Computed values

Calculations on an O atom (bonded to 1 Ga and 2 Zn; 2.62 Å from the defect) at interstitial H (charge +1; as a hydroxyl; nearest metals Zn at 2.5 Å, Zn at 2.5 Å, Zn at 2.5 Å, In at 2.6 Å and Zn at 3.1 Å) in amorphous In-Ga-Zn-O (In:Ga:Zn = 1:3:6) with HSE06 on r2SCAN geometries (remark: such values missed their lab check; a learned potential made the glass) yield a quadrupole coupling C_Q of ¹⁷O of 5.13 MHz.
With r2SCAN+rVV10, we obtain for oxygen-deficient ferroelectric o-phase ZrO₂ (Pca2_1), uncompensated, O-site vacancy fraction 4.69% (Zr₃₂O₆₁ cell at zero stress, coherent polarization reversal along the Pbcm pathway, O ions moving across the cation planes) a volume per cation site (at the transition state) of 32.47 Å³ and a calculated band gap (at the transition state) of 1.85 eV.
With transition-state theory on ωB97M-V//r2SCAN+rVV10, we obtain for bis(2,4-dimethylpentadienyl)ruthenium adsorbed on a full inhibitor layer of bis(dimethylamino)dimethylsilane (bound by SiMe2(NMe2)2 + H* → SiC4H12N* + C2H7N; 2.1 per nm²) on amorphous SiO₂ with 4.1 OH/nm² (1.45 nm² supercell) (remark: not checked against measurements; one patch of a glass that a learned potential made; the slab has a lower form; with estimated vibrations) a Arrhenius activation energy of molecular desorption (250 °C) of 0.87 eV, a log10 of the rate constant of molecular desorption in s⁻¹ (150 °C) of 8.5, a log10 of the rate constant of molecular desorption in s⁻¹ (250 °C) of 10.5 and a log10 of the rate constant of molecular desorption in s⁻¹ (350 °C) of 11.9.
Calculations on the reaction SiH4(g) → SiH3* + H* (dissociative adsorption) at neighbouring atoms of two dimers in one row (bare Ge and bare Ge) on bare silicon (001) wafer surface, 2×1 reconstructed (2.36 nm² surface cell) with r2SCAN+rVV10 (remark: not checked against measurements; a state with two lone dangling bonds may have a lower, spin-polarized form) yield a reaction energy (from the separated reactants to the product) of -1.52 eV.
With r²SCAN, we obtain for Li substituting for C (Li_C) in 4H-silicon carbide (P6₃mc) (substitutional site 2a, coordination number 4 with Si ligands, mean bond length at the site 1.89 Å) (remark: this charge state isn't settled) a distance from the Li atom to its nearest neighbour, C (charge +1) of 1.89 Å and a displacement of the Li atom from the lattice site (charge +1) of 1.76 Å.
With ωB97M-V/SMD//B3LYP-D4, we obtain for the aqueous cleavage of the Al-O bond of [Al(OH)3-OSi(OH)3]⁻ (a cluster model of a silicate of Al) by HCl (3 further explicit waters, etchant at 1 mol/L, its parts already together, a path on which the metal first binds the new group) (remark: this method missed its lab check; the change with temperature is unreliable; the metal has fewer neighbors than in many solids, so may react far more easily than its film; the metal may hold too few waters; ωB97M-V's barriers on metals are below measured ones; forms with a further bridge, which can be much lower, were left out) a Gibbs energy barrier at 80 °C (largest rise from the reactants or any minimum reached first) of 53.2 kJ/mol and a log10 of the Eyring rate per bond in s⁻¹ (80 °C, 1 mol/L of preassociated etchant) of 5.0.
With DD-RSH-CAM, we obtain for vanadium substituting for Zn in wurtzite zinc oxide (remark: this method missed its lab check on levels) a zero phonon line (electron capture at charge +2) of 2.09 eV, a relaxation energy (electron capture at charge +2) of 1.27 eV, a mean phonon energy (electron capture at charge +2) of 86 meV, a lower bound on the Huang Rhys factor (electron capture at charge +2) of 14.6, a classical barrier to nonradiative capture (electron capture at charge +2) of 0.13 eV and an emission peak if radiative (electron capture at charge +2) of 0.82 eV.
With rev-vdW-DF2, we obtain for CH₂C(O)CHCO on the (0001) surface of ruthenium a net Bader charge on the adsorbate of -1.12 e, a work function change on adsorption (one adsorbate per 1.02 nm²) of -0.17 eV and a highest harmonic wavenumber of the adsorbate of 3071 cm-1.